Computed values

| Crystal | Space group | System | Theory | Result |
|---|---|---|---|---|
| SrAgO2 | P4/mmm | - | r2SCAN meta-GGA | Debye temperature Θ$_{D}$ from the average sound velocity 391.9 K |
| CoHfNiZr | Amm2 | +2% equibiaxial strain in (001), other strain components zero | r2SCAN meta-GGA | mean NN distance 2.669 Å; shortest Zr–neighbor distance in the first coordination shell 2.694 Å; longest Zr–neighbour distance in the first coordination sphere 2.727 Å |
| InNSc$_{2}$Y | P4/mmm | - | HISS | computed VBM–CBM gap 0.0 eV |
| ordered Nb$_{0.5}$Ta$_{0.5}$Mo$_{2}$ | Cmm2 | - | DFT (PBEsol) | electrical resistivity at 300 K 6 μΩ cm |
| Al$_{3}$BP$_{3}$Sb | Pmm2 | - | DFT (PBEsol) | mean atomic volume 20 Å³ per atom |
| GaAl4AsSb4 | R3m | - | HSE06 hybrid DFT | mean atomic volume 28 Å³ per atom |
| AlGaN$_{3}$Sc | I4mm | uniaxial [001] strain of +0.8% | r2SCAN meta-GGA | average lateral strain -0.251 % |
| ClCsI$_{6}$ | R$\bar{3}$m | - | DFT-LDA | minimum optical phonon frequency ω$_{min}$ at the Γ point (imaginary modes negative) -54.60 cm-1 |
| GeSY$_{2}$ | R$\bar{3}$m | - | r2SCAN meta-GGA | length of lattice vector a 4.056 Å; c 19.90 Å; crystallographic density D$_{x}$ 4.963 g cm⁻³; mean NN distance 2.862 Å; mean S–neighbor distance (6 nearest neighbors) 2.885 Å |
| ordered NaAgBr$_{1.5}$I$_{0.5}$ | P4/mmm | - | r²SCAN+SOC | mean atomic volume 27 Å³ per atom |
| SrCaMgPSb | Cmc21 | - | r2SCAN meta-GGA | computed minimum direct band gap 1.383 eV |
| CGaNbTi | P6$_{3}$mc | - | r2SCAN meta-GGA | DOS within ~0.2 eV of E$_{F}$ 0.288 states/eV per atom |